When C-for-O substitution in a monoclinic HfO$_{2}$(010) stack with TiN(001) electrodes on both sides and 7.5 extra O per nm² (1.0 Å from the electrode's outer plane at interface 1, at a site bonded to 1 Hf + 1 Ti, 9.4×10¹³ per cm²) is calculated with DFT-r2SCAN (remark: one site in one model; the defect moves or rebonds away from this site; not checked against measurements), the formation energy E$_{form}$ at the metal electrode's Fermi level (chemical potentials from graphite and the O$_{2}$ molecule) is 5.59 eV.